baddeleyite (ZrO2), Nb–O complex (Nb(Zr)–O(i)), charge -2, spin 1/2, about C1 symmetry, nucleus: Zr with 8 O at 2.08 to 2.52 Å, 3.39 Å from the atom with the most spin by DD-PBE0 on HSE06 geometries (remark: hardly checked against measurements for such a metal; the isotropic part is numerically unsure by about 3 MHz; the isotropic part lacks core polarization) -> isotropic ⁹¹Zr hyperfine coupling a -12.6 MHz